r2SCAN+rVV10 run on free-standing ZrO2 slab (parent phase: non-polar orthorhombic Pbcn, orientation: (100), cation layers: 6), indexed on a 5.0 × 5.6 × 5.2 Å cell, with 1 HF taken up on each face per 29 Å² cell (remark: not checked against measurements; the Pbcn crystal isn't quite a minimum) finished: abs. IP polar displacement, cations vs. anions, film center = 0.171 angstrom, magnitude of the out-of-plane cation–anion polar displacement at the film center = 0.000 angstrom